DFT results

α-quartz SiO2 (P3221), As on Si's site next to N on O's site, charge -1, spin 1/2, about C1 symmetry, nucleus: O with 1 Si at 1.60 Å and 1 As at 1.86 Å, 1.86 Å from the atom with the most spin / r²SCAN on HSE06 geometries (remark: this charge is never the stable one) / CQ(¹⁷O): -5.12 MHz / N↑ − N↓ in the atom's Voronoi cell: 0.202 electrons
monoclinic ZrO2 (P21/c), Cu on Zr's site, charge +2, spin 3/2, about C1 symmetry, nucleus: O with 2 Zr at 2.08 to 2.11 Å and 1 O at 2.28 Å, 2.73 Å from the atom with the most spin / r²SCAN on HSE06 geometries (remark: a lower, rearranged state exists; the ground state is unsure) / CQ(¹⁷O): -10.9 MHz / N↑ − N↓ in the atom's Voronoi cell: 0.689 electrons
alpha-Al2O3 (R-3c), C on Al's site next to a vacancy of Al, charge +1, spin 3/2, about C1 symmetry, nucleus: O with 3 Al at 1.87 to 1.94 Å, 5.13 Å from the atom with the most spin, mean of 2 alike / r²SCAN on HSE06 geometries (remark: a state with opposed spins is lower; the ground state is unsure) / CQ(¹⁷O): -11.2 MHz / N↑ − N↓ in the atom's Voronoi cell: 0.685 electrons
bixbyite In2O3 (Ia-3), Ga on In's site next to a vacancy of In, charge 0, spin 1/2, on the In site with 6 O at a mean 2.19 Å and the In site with 6 O at a mean 2.19 Å, about C1 symmetry, nucleus: O with 1 O at 1.31 Å and 2 In at 2.44 to 2.47 Å, 1.31 Å from the atom with the most spin / DD-PBE0 on HSE06 geometries (remark: the sign means little, as η is near 1) / CQ(¹⁷O): -13.9 MHz